tetragonal Ba8Bi4O3 (I4/mmm, No. 139) / r²SCAN+rVV10 / ⟨V_Bader⟩(Ba): 29.2 Å^3 / ⟨V_Bader⟩(Bi): 60.0 Å^3 / ⟨V_Bader⟩(O): 17.1 Å^3
Ni5Zn4 (I4/mmm) / r2SCAN / ⟨V_Bader⟩(Ni): 11.6 Å^3 / ⟨V_Bader⟩(Zn): 11.6 Å^3